Computed values

According to r2SCAN, an B atom on the Si site of a Si dangling bond backed by three N, near the interface of Si₃N₄ on the polar faces of Al₀.₂₅Ga₀.₇₅N (1.0 Å into the amorphous Si3N4 from interface 2, the N face, (000-1), of Al0.25Ga0.75N against Si3N4) (remark: one site in one model; not checked against measurements) has a passivation reaction energy (negative if exothermic) exchanging atoms with α-rhombohedral B and Si (Fermi level at mid-gap of Al0.25Ga0.75N) of 0.34 eV. At the HSE06 level, a Si dangling bond (backed by three O) with B in place of the Si near the interface of SiO2 on Si0.75Ge0.25(001) strained to Si (3.6 Å into the amorphous SiO2 from interface 2) (remark: one site in one model; not checked against measurements) shows a passivation reaction energy (negative if exothermic) exchanging atoms with α-rhombohedral B and Si (Fermi level at mid-gap of Si0.75Ge0.25) of -1.12 eV.